At the r2SCAN meta-GGA level, a Pt dopant on a P site in chalcopyrite-type CuPN2 (6.25% Pt substitution) shows a net spin moment of the cell of 1 μB and a largest spin moment on one atom of 0.267 μB.
At the PBEsol+D3(BJ) level, a neutral In monovacancy in InGa2Al3P6 in P3m1, no. 156 (supercell size: 48 atoms) (remark: doubtful) shows a net spin moment of the cell of 0.969 μB.
According to GGA-PBEsol, a neutral N monovacancy (site 4 of 8) in In6GaAlN8 in Cm, no. 8 (supercell size: 32 atoms) (remark: doubtful) has a net spin moment of the cell of 0.098 μB and a largest spin moment on one atom of 0.005 μB.
At the DFT-LDA level, Ge substituting for Al in Y2ScAlN4 in I-4 (1 in 4) (remark: doubtful) shows a net spin moment of the cell of 0.001 μB and a largest spin moment on one atom of 0.000 μB.
At the r2SCAN meta-GGA level, a Ga dopant on a Si site in X1-LSO (1 in every 4 substituted) shows a net spin moment of the cell of 1 μB and a largest spin moment on one atom of 0.476 μB.
According to DFT-LDA, a Cr dopant on a Co site in L12-ordered CoPt3 (1 in every 8 substituted) (remark: doubtful) has a net spin moment of the cell of 20.59 μB.
At the r2SCAN meta-GGA level, a Cl dopant on a Se site (site 1 of 9) in Hf3Zr2SSe9 in P3m1, no. 156 (1 in every 36 substituted) (remark: doubtful) shows a net spin moment of the cell of 0.304 μB and a largest spin moment on one atom of 0.054 μB.
According to rVV10, a Fe dopant on a Mo site (site 1 of 2) in Mo2SnS6 in P3m1, no. 156 (1 in every 8 substituted) (remark: doubtful: the moment doesn't fit the electron count, so bands are partly filled on this k-mesh) has a net spin moment of the cell of 1.249 μB and a largest spin moment on one atom of 1.170 μB.
According to vdW-DF2, a neutral C monovacancy in KNiAu3C6N6 in P312, no. 149 (supercell size: 34 atoms) has a net spin moment of the cell of 6.021 μB and a largest spin moment on one atom of 1.644 μB.
At the optB88-vdW level, a Te dopant on a vanadium site in scheelite-type scandium vanadate in I4_1/a, no. 88 (1 in every 4 substituted) shows a net spin moment of the cell of 1 μB and a largest spin moment on one atom of 0.410 μB.
At the WC level, a neutral Ga monovacancy (site 3 of 3) in Ga3Al5P8 in R3m, no. 160 (supercell size: 48 atoms) (remark: doubtful: the moment doesn't fit the electron count, so bands are partly filled on this k-mesh) shows a net spin moment of the cell of 0.750 μB and a largest spin moment on one atom of 0.481 μB.
At the GGA-PBEsol level, an Ir dopant on a Co site (site 2 of 4) in TaNb2MoCo8 in P3m1, no. 156 (1 in every 24 substituted) (remark: doubtful) shows a net spin moment of the cell of 4.256 μB.
At the PBEsol+D3(BJ) level, a neutral Sb monovacancy (site 2 of 2) in Ga6P3AsSb2 in P3m1, no. 156 (supercell size: 36 atoms) (remark: doubtful) shows a net spin moment of the cell of 0.314 μB and a largest spin moment on one atom of 0.051 μB.
According to r2SCAN meta-GGA, a Ru dopant on a Mn site in a sheet of Mn2NiO8 (1 in every 6 substituted) has a net spin moment of the cell of 7 μB and a largest spin moment on one atom of 1.502 μB.
At the DD-r2SCANH level, Bi substituting for Se (site 6 of 7) in W3MoSSe7 in Pm (1 in 14) (remark: doubtful) shows a net spin moment of the cell of 0.500 μB and a largest spin moment on one atom of 0.090 μB.
According to r2SCAN+rVV10, Rb substituting for Ba in Ba2LaFeO6 in Fm-3m (1 in 8) (remark: not the ground state) has a net spin moment of the cell of 13 μB and a largest spin moment on one atom of 2.513 μB.